Simulation summary

triclinic Mg6FePd5In2 (No. 1), small pair separation by PET-OMat-S (machine-learned potential) → interaction energy of the pair (negative for attraction) -0.120 eV
tetragonal Mg2Rh (No. 140), Mg-site Cd, 1 of 16 replaced by r2SCAN → substitution energy 0.27 eV
BaCaNi2Si2 (P4mm), K substituting for Ba, 1 in 4 by PBEsol → density of states within about 0.4 eV of the Fermi level 0.705 states/eV per atom
monoclinic Sr4GeTeI2 (No. 10), neutral I-on-Te antisite defect, simulation box of 32 atoms by HSE06 → computed widest gap near the Fermi level 0.516 eV, computed gap between filled and empty levels 0.000 eV
Hf3Zr3S2Se10 (Cm) by HSE06+D3 → volume 25.3 Å³/atom
monoclinic In5Al2Sb7 (No. 8), In-site Sn (site 1 of 5), 1 of 15 replaced by r2SCAN → lattice constant a 7.919 Å, lattice constant b 4.579 Å, lattice constant c 26.19 Å, mean distance from the doped site to its 4 nearest neighbours 2.863 Å, change in volume per atom 0.873 %
Mg2HfIn (P4/mmm), Ga substituting for In, 1 in 8 by PBEsol → density of states within about 0.4 eV of the Fermi level 0.446 states/eV per atom
trigonal BaCaPt2Ga2 (No. 164), (11-20) face, t_film = 6.6 Å by PBEsol → surface energy 0.95 J/m2
tetragonal TiAu4Zn3 (No. 123), Au-site Cd, 1 of 16 replaced by PBEsol → density of states within about 0.4 eV of the Fermi level 0.502 states/eV per atom
HfAgZn, (100) surface slab, ≈8-Å-thick layer with the outermost Ag substituted by Au, indices in the ordered crystal's lattice basis by r2SCAN → density of states within about 0.2 eV of the Fermi level 0.793 states/eV per atom
BaAsF (Cmcm), (001) surface, 10.8 Å film by optPBE-vdW (remark: doubtful) → work function 2.94 eV
Sc2CoAl8 (P4/mmm), Nb substituting for Sc, 1 in 8 by N12 → substitution energy 0.58 eV
InAlTe2S (Cm) by rVV10 (remark: doubtful: the gap is so narrow that the bands may be inverted) → mean electron mass 0.13 m_e
monoclinic AgZnInSe3 (No. 8), (010) face, t_film = 8.3 Å by r2SCAN → computed smallest direct gap 1.597 eV
cubic NiSn2 (No. 225) by PBEsol (remark: doubtful: the k-mesh, or the interpolation on it, may be too coarse) → bulk modulus 94 GPa
rhombohedral Mg2HgZn2Se5 (No. 160) by PET-OMat-S (machine-learned potential) → elastic constant C44 15.51 GPa, Poisson's ratio (Hill average) 0.329, longitudinal speed of sound in a polycrystal 3.825 km/s, transverse speed of sound in a polycrystal 1.931 km/s, elastic Debye temperature 216.6 K